First-principles data

rhombohedral dithallium telluride (Tl2Te) [R-3m] by r²SCAN+rVV10 => magnetic moment per atom 0.00 Bohr magnetons per atom
orthorhombic Sc3Co2NiC3 [Cccm] by DFT-r2SCAN => theoretical density 4.94 g cm⁻³, E_hull (compound itself excluded from the hull) 55 meV atom⁻¹, cohesive energy per atom 5.85 eV atom⁻¹, DOS at EF 0.45 per eV per atom